DFT results

crystal & symmetry & case & theory & calculated E_gap [eV] \\
\hline
NaO4I & I4_1/a, tetragonal & - & HSE06@PBE & 3.98 \\
ordered Ga0.5Al0.5N & P3m1, trigonal & P3m1-type order, 25% pairs of dissimilar atoms & HSE06@PBE & 4.11 \\
ZnTlY3P4 & P-43m, cubic & - & HSE06@PBE & 1.47 \\
SnHfO4 & P4/nbm, tetragonal & - & DFT-HSE06 & 4.67 \\